Q: What does r²SCAN on r²SCAN+rVV10 geometries give for one HF molecule in a-Si:H (10% H, H$_{12}$Si$_{108}$ cell) (bottleneck of one supercell, 16-atom Si ring, centered 1.39 Å from the nearest atom of the pristine host, shortest guest–host distance 1.22 Å for H···H) (remark: not checked against measurements; a learned potential made the glass; for the intact gas, which may also react with the glass)?
A: The energy barrier for permeation from the gas phase to the highest saddle point on the most favourable path through the glass is 0.86 eV and the E$_{TS}$ − E$_{min}$ for diffusion (TS: highest point of the easiest path through the glass, min: lowest-energy site) is 1.04 eV.

Q: What does r²SCAN on r²SCAN+rVV10 geometries give for one Ar atom in amorphous silicon nitride with 20 at.% incorporated H (SiN:H, simulated as Si$_{44}$N$_{62}$H$_{26}$) (at the bottleneck found in one amorphous cell, encircled by 8 Si and 8 N atoms, centered 1.36 Å from the closest unperturbed network atom, Ar and H making the closest contact at 2.22 Å) (remark: not checked against measurements; the glass is a bond-switching model)?
A: The energy barrier for permeation from the gas phase to the highest saddle point on the most favourable path through the glass is 2.89 eV and the E$_{TS}$ − E$_{min}$ for diffusion (TS: highest point of the easiest path through the glass, min: lowest-energy site) is 2.42 eV.